DFT results

crystal  space group  case  functional  remark  result
clean surface of InGaZnO4 in the amorphous phase  -  surface In atom (bonded to 4 O, and to O of the adsorbate; 1.2 Å below the adsorbate-free surface's top heavy atom) beside intact adsorbed RuO4, areal coverage of 0.86 per square nanometer  r2SCAN on r2SCAN+rVV10 geometries  one small patch, and a learned potential made the glass  ground-state partial charge on In from Bader analysis 1.88 e; final-state Bader charge of In, including the core-hole charge 2.33 e
c-In2O3  -  V_O-F_O pair, charge state +1  r2SCAN  -  Q_In (Bader, single atom at r = 1.3 Å from the defect centre) 1.35 e; Q_O (Bader, single atom at r = 2.1 Å from the defect centre) -1.26 e; average Bader charge of 2 In atoms 3.0 Å from the defect center (lower-valued of 2 types at that distance) 1.78 e; mean Bader charge on the 2 In atoms in the higher-valued of 2 groups at 3.0 Å from the defect centre 1.94 e; Q_O (Bader, single atom at r = 3.0 Å from the defect centre) -1.28 e; mean Bader charge per atom for 2 O atoms lying 3.2 Å from the defect center -1.27 e
bare, unpassivated (001) surface of the C54 polymorph of TiSi2  -  In atom (bonded to 3 C, and to 2 Si of the surface) of intact adsorbed InMe3, areal coverage of 0.64 per square nanometer  r2SCAN on r2SCAN+rVV10 geometries  the thin slab distorts; the surface is metastable, as it has a lower form; at best metastable, as a reacted form is lower  ground-state partial charge on In from Bader analysis 0.97 e; final-state Bader charge of In, including the core-hole charge 1.09 e; number of electrons gained by the adsorbate on core-hole formation from Bader analysis, which overestimates the charge transfer 0.76
zinc-blende InP  F-43m  V_P, charge +1, atom: In with 3 P at 2.51 Å, 2.9 Å from the defect  r2SCAN  the vacancy's electrons may be shared out unevenly  ground-state q_Bader(In) 0.74 e; Δq_Bader(In) relative to the pristine bulk -0.08 e